Relaxed structures from a DFT study of the reaction NH3(g) + Cl* → NH2* + HCl(g) (exchange with a surface group; the molecule's H atom bonds to the surface group's Cl atom, and the rest of the molecule stays on the surface) at a surface In atom on otherwise clean InN(11-20)

They can include metastable forms and reference structures, such as a clean host or a free molecule. Learned potentials proposed many of the starting structures, and made any amorphous part.

A slab (ClH20In40N41), relaxed in r2SCAN+rVV10 with the first 32 atoms held:
102
Lattice="12.2549 0 0 0 11.4112 0 0 0 25" pbc="T T F"
H 4.277 2.294 6
H 10.405 2.294 6
H 1.85 5.147 6
H 7.978 5.147 6
H 4.277 8 6
H 10.405 8 6
H 1.85 10.852 6
H 7.978 10.852 6
H 1.5 2.487 6.607
H 7.627 2.487 6.607
H 4.628 5.34 6.607
H 10.755 5.34 6.607
H 1.5 8.193 6.607
H 7.627 8.193 6.607
H 4.628 11.046 6.607
H 10.755 11.046 6.607
In 1.021 0 7.436
In 7.149 0 7.436
N 1.021 2.165 7.436
N 7.149 2.165 7.436
In 5.106 2.853 7.436
In 11.234 2.853 7.436
N 5.106 5.018 7.436
N 11.234 5.018 7.436
In 1.021 5.706 7.436
In 7.149 5.706 7.436
N 1.021 7.87 7.436
N 7.149 7.87 7.436
In 5.106 8.558 7.436
In 11.234 8.558 7.436
N 5.106 10.723 7.436
N 11.234 10.723 7.436
In 4.056 0.047 9.192
In 10.184 0.038 9.193
N 4.117 2.21 9.238
N 10.236 2.201 9.224
In 2.074 2.889 9.196
In 8.194 2.893 9.193
N 2.013 5.053 9.234
N 8.137 5.057 9.231
In 4.055 5.739 9.193
In 10.179 5.742 9.191
N 4.111 7.902 9.23
N 10.24 7.904 9.231
In 2.071 8.597 9.197
In 8.198 8.597 9.195
N 2.016 10.76 9.231
N 8.144 10.758 9.229
N 7.157 2.199 10.946
In 1.011 0.044 10.986
In 7.125 0.034 10.977
N 1.054 2.213 10.971
In 5.118 2.888 11.011
In 11.257 2.89 10.966
N 5.077 5.06 10.973
N 11.215 5.06 10.961
In 1.005 5.753 10.981
In 7.12 5.768 10.977
N 1.051 7.919 10.974
N 7.164 7.933 10.965
In 5.115 8.614 10.976
In 11.256 8.603 10.976
N 5.072 10.777 10.964
N 11.218 10.77 10.961
N 10.183 2.198 12.723
N 8.138 5.054 12.727
In 10.168 5.737 12.747
In 4.057 5.752 12.742
In 10.194 0.04 12.77
In 4.07 0.055 12.79
N 4.113 2.222 12.799
In 2.077 2.887 12.796
In 8.144 2.895 12.751
N 2.023 5.055 12.784
N 4.093 7.902 12.769
N 10.215 7.898 12.753
In 2.061 8.592 12.803
In 8.184 8.596 12.79
N 2.042 10.754 12.774
N 8.168 10.759 12.758
In 0.848 0.176 14.344
In 7.006 0.206 14.343
In 11.383 2.997 14.287
In 0.775 5.851 14.335
In 5.339 8.738 14.302
In 11.402 8.738 14.326
N 1.023 2.219 14.521
N 7.196 2.258 14.547
N 5.154 5.033 14.458
In 7.149 5.835 14.461
N 1.033 7.886 14.544
N 5.115 10.77 14.507
N 11.193 10.776 14.539
In 5.158 2.86 14.59
N 11.11 5.039 14.561
N 7.215 7.907 14.565
H 4.661 5.327 15.304
H 8.059 3.659 15.714
H 9.317 4.791 15.751
N 8.319 4.635 15.959
Cl 4.021 2.571 16.662
H 8.156 4.789 16.948

A slab (ClH20In40N41), relaxed in r2SCAN+rVV10 with the first 32 atoms held:
102
Lattice="12.2549 0 0 0 11.4112 0 0 0 25" pbc="T T F"
H 4.277 2.294 6
H 10.405 2.294 6
H 1.85 5.147 6
H 7.978 5.147 6
H 4.277 8 6
H 10.405 8 6
H 1.85 10.852 6
H 7.978 10.852 6
H 1.5 2.487 6.607
H 7.627 2.487 6.607
H 4.628 5.34 6.607
H 10.755 5.34 6.607
H 1.5 8.193 6.607
H 7.627 8.193 6.607
H 4.628 11.046 6.607
H 10.755 11.046 6.607
In 1.021 0 7.436
In 7.149 0 7.436
N 1.021 2.165 7.436
N 7.149 2.165 7.436
In 5.106 2.853 7.436
In 11.234 2.853 7.436
N 5.106 5.018 7.436
N 11.234 5.018 7.436
In 1.021 5.706 7.436
In 7.149 5.706 7.436
N 1.021 7.87 7.436
N 7.149 7.87 7.436
In 5.106 8.558 7.436
In 11.234 8.558 7.436
N 5.106 10.723 7.436
N 11.234 10.723 7.436
In 4.054 0.038 9.191
In 10.185 0.035 9.195
N 4.109 2.202 9.228
N 10.239 2.199 9.229
In 2.067 2.893 9.195
In 8.201 2.896 9.192
N 2.015 5.056 9.234
N 8.133 5.059 9.241
In 4.056 5.744 9.192
In 10.178 5.748 9.193
N 4.109 7.905 9.229
N 10.247 7.909 9.234
In 2.065 8.596 9.199
In 8.205 8.591 9.192
N 2.016 10.759 9.228
N 8.143 10.755 9.225
In 1.003 0.045 10.975
In 7.138 0.043 10.971
N 1.046 2.214 10.965
N 7.175 2.212 10.964
In 5.128 2.887 10.969
In 11.25 2.89 10.98
N 5.082 5.055 10.975
N 11.202 5.057 10.963
In 0.989 5.757 10.975
In 7.13 5.753 11.007
N 1.051 7.92 10.973
N 7.156 7.916 10.952
In 5.117 8.615 10.972
In 11.253 8.603 11.001
N 5.083 10.781 10.965
N 11.215 10.773 10.96
In 4.039 5.778 12.716
N 8.184 10.732 12.732
In 4.059 0.031 12.784
In 10.213 0.022 12.791
N 4.076 2.208 12.757
N 10.226 2.193 12.765
In 2.038 2.894 12.792
In 8.207 2.895 12.775
N 2.029 5.056 12.764
N 8.126 5.052 12.789
In 10.173 5.746 12.766
N 4.081 7.919 12.764
N 10.226 7.901 12.752
In 2.028 8.614 12.814
In 8.195 8.567 12.756
N 2.032 10.773 12.762
In 6.997 0.123 14.301
In 0.809 0.164 14.332
In 5.303 2.917 14.32
In 0.81 5.912 14.311
In 5.33 8.72 14.305
In 11.396 3.035 14.355
N 7.198 2.165 14.513
N 5.118 5.031 14.459
N 11.171 5.079 14.545
N 1.024 7.94 14.549
N 7.22 7.908 14.548
In 11.297 8.679 14.493
N 5.08 10.76 14.533
N 1.048 2.212 14.552
In 7.178 5.808 14.572
N 11.178 10.764 14.559
H 4.643 5.307 15.32
H 8.977 7.867 15.756
H 10.117 6.687 15.967
N 9.961 7.7 16.021
Cl 7.986 4.968 16.664
H 10.073 7.978 16.989

A slab (ClH17In40N40), relaxed in r2SCAN+rVV10 with the first 32 atoms held:
98
Lattice="12.2549 0 0 0 11.4112 0 0 0 25" pbc="T T F"
H 4.277 2.294 6
H 10.405 2.294 6
H 1.85 5.147 6
H 7.978 5.147 6
H 4.277 8 6
H 10.405 8 6
H 1.85 10.852 6
H 7.978 10.852 6
H 1.5 2.487 6.607
H 7.627 2.487 6.607
H 4.628 5.34 6.607
H 10.755 5.34 6.607
H 1.5 8.193 6.607
H 7.627 8.193 6.607
H 4.628 11.046 6.607
H 10.755 11.046 6.607
In 1.021 0 7.436
In 7.149 0 7.436
N 1.021 2.165 7.436
N 7.149 2.165 7.436
In 5.106 2.853 7.436
In 11.234 2.853 7.436
N 5.106 5.018 7.436
N 11.234 5.018 7.436
In 1.021 5.706 7.436
In 7.149 5.706 7.436
N 1.021 7.87 7.436
N 7.149 7.87 7.436
In 5.106 8.558 7.436
In 11.234 8.558 7.436
N 5.106 10.723 7.436
N 11.234 10.723 7.436
In 4.054 0.047 9.193
In 10.184 0.039 9.195
N 4.115 2.21 9.237
N 10.237 2.201 9.226
In 2.071 2.888 9.198
In 8.196 2.887 9.194
N 2.013 5.054 9.233
N 8.145 5.052 9.225
In 4.052 5.739 9.191
In 10.185 5.744 9.19
N 4.113 7.901 9.232
N 10.24 7.907 9.232
In 2.071 8.598 9.197
In 8.2 8.6 9.194
N 2.014 10.76 9.233
N 8.142 10.76 9.231
N 7.156 2.206 10.945
In 1.006 0.048 10.987
In 7.124 0.043 10.977
N 1.044 2.215 10.966
In 5.113 2.882 11.016
In 11.247 2.888 10.978
N 5.085 5.059 10.97
N 11.208 5.059 10.958
In 0.996 5.75 10.98
In 7.124 5.765 10.952
N 1.051 7.918 10.973
N 7.168 7.928 10.969
In 5.118 8.616 10.977
In 11.256 8.608 10.977
N 5.071 10.778 10.968
N 11.212 10.772 10.965
N 10.175 2.2 12.736
N 8.155 5.04 12.722
In 4.036 5.745 12.721
In 10.195 0.042 12.782
In 4.06 0.063 12.79
N 4.092 2.226 12.794
In 2.053 2.88 12.802
In 8.136 2.876 12.774
N 2.024 5.047 12.772
In 10.188 5.744 12.759
N 4.094 7.895 12.767
N 10.215 7.902 12.754
In 2.061 8.6 12.8
In 8.196 8.612 12.782
N 2.035 10.759 12.776
N 8.164 10.763 12.759
In 6.994 0.204 14.343
In 11.348 3.024 14.321
In 0.803 5.856 14.338
In 7.062 5.88 14.302
In 5.307 8.748 14.313
In 11.413 8.722 14.335
In 0.831 0.177 14.353
N 0.985 2.217 14.514
N 7.151 2.249 14.527
N 5.137 5.022 14.46
N 11.145 5.068 14.541
N 1.056 7.893 14.548
N 5.098 10.772 14.515
N 11.184 10.757 14.543
In 5.135 2.841 14.605
N 7.198 7.91 14.555
H 4.666 5.346 15.307
Cl 3.87 2.587 16.595
